## Y$_{4}$HfRu (space group P4/mmm)
GGA-PBEsol results
D(E) averaged from about 0.2 eV below to about 0.2 eV above E$_{F}$: 1.204 states/eV per atom
Hill-averaged shear modulus G$_{H}$: 21.27 GPa
Hill-averaged Young's modulus: 56.23 GPa
C11: 133.2 GPa
C12: 14.23 GPa
C13: 41.01 GPa